First-principles data

first transition state in the aqueous cleavage of the Si-O bond of Si(OH)2F-OH by HF, 3 further explicit waters, etchant at 1 mol/L, associative path; at this point: Si-F forms and 2 H transfers
functional: B3LYP-D4/C-PCM
distance between the central Si and the leaving O: 1.651 Å
magnitude of the imaginary wavenumber: 188 1/cm
Si-F distance (forming bond): 2.266 Å
∠(incoming group···central atom–leaving group): 82 °

TS for the gas-phase reaction of Si(CH3)3(OCH3) with HOSiH2OSiH2OH to give Si(CH3)3(OSiH2OSiH2OH) and CH3OH, singlet path; second reactant: a molecular model of a pair of neighbouring silanols; surface modeled: silica
functional: ωB97X-D3(BJ)
breaking Si–O bond length: 1.85 Å
Mayer bond order of the breaking Si–O bond: 0.70
breaking H–O bond length: 1.44 Å
Mayer bond order of the breaking H–O bond: 0.21
Si-O distance (forming bond): 2.09 Å
Mayer bond order of the forming Si-O bond: 0.48

second intermediate in the aqueous cleavage of the Si-O bond of Si(OH)3-OAs(OH)2 (a cluster model of arsenic-doped oxide) by HF2⁻, 3 further explicit waters, etchant at 1 mol/L, associative path; at this point: adduct
functional: B3LYP-D4/C-PCM
distance between the central Si and the leaving O: 1.956 Å
interatomic distance between Si and F in the new bond: 1.695 Å
entering group–reaction centre–leaving group bond angle: 177 °

third intermediate in the aqueous cleavage of the Si-O bond of SiF3-OSiH3 (a cluster model of SiO2) by water (helped by NH3), 3 further explicit waters, etchant at 1 mol/L, associative path; at this point: adduct
functional: B3LYP-D4/C-PCM
distance between the central Si and the leaving O: 1.739 Å

second transition state in the aqueous cleavage of the Si-O bond of Si(OH)2(O⁻)-OSiH3 (a cluster model of SiO2 in an alkali) by HF, 3 further explicit waters, etchant at 1 mol/L, associative path; at this point: Si-O breaks
functional: B3LYP-D4/C-PCM
distance between the central Si and the leaving O: 2.348 Å
magnitude of the imaginary wavenumber: 124 1/cm

third intermediate in the aqueous cleavage of the Si-O bond of Si(OSi(OH)3)(OH)2-OSi(OH)3 (a cluster model of SiO2) by HF with H3O⁺, 3 further explicit waters, etchant at 1 mol/L, its parts already together, associative path; at this point: adduct
functional: B3LYP-D4/C-PCM
distance between the central Si and the leaving O: 2.011 Å
interatomic distance between Si and F in the new bond: 1.667 Å
entering group–reaction centre–leaving group bond angle: 176 °

the first transition state in the aqueous cleavage of the Si-O bond of Si(CH3)2(OSi(CH3)3)-OSi(CH3)3 by OH⁻, 3 further explicit waters, etchant at 1 mol/L, associative path; at this point: Si-O forms
functional: B3LYP-D4/C-PCM
distance between the central Si and the leaving O: 1.727 Å
magnitude of the imaginary wavenumber: 125 1/cm
Si-O distance (forming bond): 2.237 Å
∠(incoming group···central atom–leaving group): 180 °

complex between the products Si(CH3)3(OSiH2OSiH2OH) and CH3OH of the gas-phase reaction of Si(CH3)3(OCH3) with HOSiH2OSiH2OH, singlet; path: proton relay through the neighboring OH; second reactant: a molecular model of a pair of neighbouring silanols; surface modeled: silica
functional: ωB97X-D3(BJ)
Si–O distance (bond formed in the reaction): 1.68 Å
Mayer bond order (MBO) of the Si–O bond created during the reaction: 0.95
H–O distance for the shorter bond formed in the reaction: 0.97 Å
H-O Mayer index, shorter of the reaction's new bonds: 0.94
H···O separation for the longer bond made in the reaction: 0.98 Å
Mayer BO of the longer H-O bond created by the reaction: 0.88

the third transition state in the aqueous cleavage of the Si-O bond of Si(OSiH3)2(CH3)-OSiH3 (a cluster model of a low-k organosilicate) by HF with H3PO4, 3 further explicit waters, etchant at 1 mol/L, its parts already together, associative path; at this point: Si-O breaks
functional: B3LYP-D4/C-PCM
distance between the central Si and the leaving O: 2.266 Å
magnitude of the imaginary wavenumber: 65 1/cm

INT2 for Si–O cleavage by H2SO4 in the SiO2 cluster model Si(OH)2F-OSi(OH)3 in aqueous solution, 3 further explicit waters, etchant at 1 mol/L, its parts already together, associative path; at this point: adduct
functional: B3LYP-D4/C-PCM
distance between the central Si and the leaving O: 1.979 Å

the second transition state in the aqueous cleavage of the Si-O bond of Si(CH3)(OH)2-OSiH3 (a cluster model of a low-k organosilicate) by water, 3 further explicit waters, in pure water, associative path; at this point: Si-O breaks and H transfer
functional: B3LYP-D4/C-PCM
distance between the central Si and the leaving O: 1.940 Å
magnitude of the imaginary wavenumber: 495 1/cm

TS1 for Si-O cleavage of Si(OH)3-OSi(OH)3 (SiO2 cluster model) by HF + H3O⁺ in aqueous solution, 3 further explicit waters, etchant at 1 mol/L, its parts already together, associative path; at this point: Si-F forms and 2 H transfers
functional: B3LYP-D4/C-PCM
distance between the central Si and the leaving O: 1.627 Å
magnitude of the imaginary wavenumber: 200 1/cm
Si-F distance (forming bond): 2.238 Å
∠(incoming group···central atom–leaving group): 82 °

first transition state in the aqueous cleavage of the Si-O bond of Si(OH)2F-OSiH3 (a cluster model of SiO2) by water (helped by F⁻), 3 further explicit waters, etchant at 1 mol/L, associative path; at this point: Si-O forms
functional: B3LYP-D4/C-PCM
distance between the central Si and the leaving O: 1.639 Å
magnitude of the imaginary wavenumber: 130 1/cm
Si-O distance (forming bond): 2.232 Å
∠(incoming group···central atom–leaving group): 81 °

the second intermediate in the aqueous cleavage of the Si-O bond of Si(NH2)3-OSiH3 (a cluster model of silicon oxynitride) by H3PO4, 3 further explicit waters, etchant at 1 mol/L, associative path; at this point: adduct
functional: B3LYP-D4/C-PCM
distance between the central Si and the leaving O: 1.936 Å

the third transition state in the aqueous cleavage of the Si-O bond of SiF3-OAs(OH)2 (a cluster model of arsenic-doped oxide) by acid hydrolysis with H3O⁺, 3 further explicit waters, etchant at 1 mol/L, associative path; at this point: H transfer
functional: B3LYP-D4/C-PCM
distance between the central Si and the leaving O: 1.785 Å
magnitude of the imaginary wavenumber: 394 1/cm

gas-phase reaction Si(OCH3)3(CH2CH2CH3) + B(OH)(OSiH3)2 → Si(OCH3)2(CH2CH2CH3)(OB(OSiH3)2) + CH3OH, second reactant: a molecular model of boron's hydroxyl; surface modeled: silica
functional: ωB97X-D3(BJ)
Si–O interatomic distance for the bond that reacts in the first reactant: 1.64 Å
Si–O Mayer bond order in the first reactant (reacting bond): 1.21
Hirshfeld charge of Si in the first reactant: 0.51 e
separation between the H and O atoms of the second reactant's reacting bond: 0.96 Å
Mayer bond order (MBO) of the reactive H–O bond in the second reactant: 0.91

intermediate in the aqueous cleavage of the Si-O bond of Si(OH)2-O in the ring Si(OH)2O(SiH2O) (a cluster model of strained SiO2) by HF with H3O⁺, 3 further explicit waters, etchant at 1 mol/L, its parts already together, associative path; at this point: adduct
functional: B3LYP-D4/C-PCM
distance between the central Si and the leaving O: 1.848 Å
interatomic distance between Si and F in the new bond: 1.682 Å
entering group–reaction centre–leaving group bond angle: 174 °

third transition state in the aqueous cleavage of the Si-O bond of Si(CH=CH2)(OH)2-OSiH3 (a cluster model of a low-k film or a silane's monolayer) by HF with H3O⁺, 3 further explicit waters, etchant at 1 mol/L, its parts already together, associative path; at this point: Si-O breaks
functional: B3LYP-D4/C-PCM
distance between the central Si and the leaving O: 2.372 Å
magnitude of the imaginary wavenumber: 97 1/cm

fourth transition state in the aqueous cleavage of the Si-O bond of Si(OSiH3)2(OCH3)-OSiH3 (a cluster model of SiO2) by water, 3 further explicit waters, in pure water, associative path; at this point: Si-O breaks
functional: B3LYP-D4/C-PCM
distance between the central Si and the leaving O: 2.231 Å
magnitude of the imaginary wavenumber: 99 1/cm

the first transition state in the aqueous cleavage of the Si-O bond of Si(OH)3-OSiH3 (a cluster model of SiO2) by F⁻, 4 further explicit waters, etchant at 1 mol/L, associative path; at this point: Si-F forms
functional: B3LYP-D4/C-PCM
distance between the central Si and the leaving O: 1.666 Å
magnitude of the imaginary wavenumber: 163 1/cm
Si-F distance (forming bond): 2.193 Å
∠(incoming group···central atom–leaving group): 177 °

second transition state in the aqueous cleavage of the Si-O bond of SiF3-OSi(CH3)3 (a cluster model of a silylated oxide or low-k film) by OH⁻, 3 further explicit waters, etchant at 1 mol/L, associative path; at this point: Si-O forms
functional: B3LYP-D4/C-PCM
distance between the central Si and the leaving O: 1.712 Å
magnitude of the imaginary wavenumber: 62 1/cm
Si-O distance (forming bond): 2.824 Å
∠(incoming group···central atom–leaving group): 83 °

aqueous Si(OCH3)2(CH2OC(O)(C(CH3)(=CH2)))-OCH3, starting structure, before any attack on the bond at the dash
functional: B3LYP-D4/C-PCM
distance between the central Si and the leaving O: 1.630 Å

first transition state in the aqueous cleavage of the Si-O bond of Si(NH2)3-OSiH3 (a cluster model of silicon oxynitride) by water, 3 further explicit waters, in pure water, associative path; at this point: Si-O forms and H transfer
functional: B3LYP-D4/C-PCM
distance between the central Si and the leaving O: 1.718 Å
magnitude of the imaginary wavenumber: 501 1/cm
Si-O distance (forming bond): 2.023 Å
∠(incoming group···central atom–leaving group): 177 °

TS for the gas-phase reaction of Si(CH3)3(OCH3) with Si(NH2)4 to give Si(CH3)3(NH2) and Si(NH2)3(OCH3), singlet path; second reactant: a molecular model of an amino group; surface modeled: silicon nitride
functional: ωB97X-D3(BJ)
Si-O distance (forming bond): 1.98 Å
Mayer bond order of the forming Si-O bond: 0.47